Calculated properties

- wurtzite ZnO (P63mc), Cu on Zn's site next to a vacancy of O, charge 0, spin 1/2, about Cs symmetry, nucleus: Zn with 4 O at 1.96 to 2.00 Å, 3.19 Å from the atom with the most spin: HSE06 (remark: this charge is never the stable one) CQ(⁶⁷Zn) 4.34 MHz, η_EFG 0.51, net spin within the atom's Voronoi cell 0.002 electrons, d contribution to the site's PAW-sphere spin magnetisation 0.002 electrons
- alpha-aluminum(III) oxide (R-3c), defect pair of Zn replacing Al and C replacing O, charge -1, spin 1, about C1 symmetry, nucleus: Zn with 4 O at 1.95 to 2.16 Å and 1 C at 2.14 Å, part of the defect, 2.14 Å from the atom with the most spin: HSE06 CQ(⁶⁷Zn) 13.6 MHz, η_EFG 0.25, net spin within the atom's Voronoi cell 0.086 electrons, s-orbital spin population in the atom's PAW sphere 0.015 electrons, integrated p spin density inside the atomic PAW sphere 0.025 electrons, d contribution to the site's PAW-sphere spin magnetisation 0.041 electrons